At the optB86b-vdW level, Al5N2As2Sb [R3m] (on the lattice of Ga5N2As2Sb) shows a calculated E_gap of 0.0 eV.

At the r²SCAN0 level, PtSiS [Pca21] (at 15 GPa) shows a calculated E_gap of 3.0 eV.

According to HSE, PbRuTeO6 [P312] has a calculated E_gap of 1.8 eV.

According to evGW@r²SCAN, K3GeSe3 [C2/m] (-3.6% biaxial strain in the (010) plane, other dimensions held) has a calculated E_gap of 4.2 eV.

At the DD-r²SCANH level, BeMgCd2Te4 [P-42m] (+0.8% biaxial strain in the (001) plane) shows a calculated E_gap of 2.7 eV.

According to sX-LDA, Ga2S3 [Cmc21] has a calculated E_gap of 2.3 eV. In experiments on Ga2S3 (Cc), the band gap is 3.2 eV.

According to HSE, Mg2LiNi [P4/mmm] (on the lattice of Mg2PdNi) has a calculated E_gap of 0.0 eV.

At the r²SCAN level, SrAu2CuGe [Imm2] shows a calculated E_gap of 0.0 eV.